At the r²SCAN+rVV10 level, the (100) surface of Ge2LaNiRu (I-4m2, No. 119) (slab thickness = 12.2 Å) shows a surface energy γ of 1.71 J m-2. At the hybrid DFT (HSE06) level, the (10-10) surface of Al3AuGe2Y3 (P-62m, No. 189) (slab thickness = 12.1 Å) (remark: doubtful: it includes the strain energy of another functional's geometry) shows a surface energy γ of 1.01 J m-2. According to WC, the (10-11) surface of Mg2Rh3Ge2 (R-3m) (7.2 Å film) (remark: doubtful: it includes the strain energy of another functional's geometry) has a surface energy γ of 1.81 J m-2. At the MACE-MPA-0 (machine-learned potential) level, the (100) surface of CaGe2Rh2 (I4/mmm, No. 139) (slab thickness = 8.2 Å) shows a surface energy γ of 1.28 J m-2. According to DFT-PBEsol, the (10-11) surface of Fe6Ge6Mg (P6/mmm, No. 191) (slab thickness = 7.5 Å) has a surface energy γ of 1.69 J m-2. At the SevenNet-l3i5 (machine-learned potential) level, the (11-20) surface of AsGaIn3Sb3 (R3m, No. 160) (slab thickness = 11.2 Å) shows a surface energy γ of 0.32 J m-2. According to DFT-PBEsol, the (10-11) surface of Co3Ge2 (R-3m) (16.6 Å film) has a surface energy γ of 1.79 J m-2. According to hybrid DFT (HSE06), the (010) surface of As2CrMo (Pmc2_1, No. 26) (slab thickness = 6.2 Å) (remark: doubtful: it includes the strain energy of another functional's geometry) has a surface energy γ of 2.39 J m-2. According to DFT-PBEsol, the (100) surface of Cd4ZnS5 (Imm2) (6.1 Å film) has a surface energy γ of 0.46 J m-2. According to DFT-PBEsol, the (10-10) surface of CaPtSn (P-62m, No. 189) (slab thickness = 6.4 Å) has a surface energy γ of 1.01 J m-2. At the HSEsol level, the (11-20) surface of AgAu4Ga2La (R-3m, No. 166) (slab thickness = 6.7 Å) (remark: doubtful: it includes the strain energy of another functional's geometry) shows a surface energy γ of 0.97 J m-2. According to HSE12s, the (111) surface of simple cubic Po (slab thickness = 11.4 Å) (remark: doubtful: it includes the strain energy of another functional's geometry) has a surface energy γ of 0.26 J m-2.